Compound; Symmetry; System; Functional; Binding energy (BE) of one additional C atom [eV]; Partial atomic volume of a single added C atom [Å^3]; Difference in total cell magnetic moment (with minus without one interstitial C atom) [μB]
Pt₂Te; P6₃/mmc, #194; carbon interstitial; r²SCAN; -2.99; 16.2; 0.00
C-type Lu₂O₃; -; carbon interstitial; r²SCAN; -5.35; 8.7; 2